Calculated properties

## (100)-oriented Hf$_8$Sn surface (space group I4/mmm), 9.5 Å thick film
r2SCAN results
electronic density of states near the Fermi level (within about 0.2 eV): 1.054 states/eV per atom

## YMnPdSi$_2$, (100)-oriented film, approximately 8 Å thick, with Cu on the outermost Mn sites
HSE06 results
electronic density of states near the Fermi level (within about 0.2 eV): 0.386 states/eV per atom
spin polarization near the Fermi level: 2.06 %
maximum spin magnetic moment on a single atom: 3.812 Bohr magnetons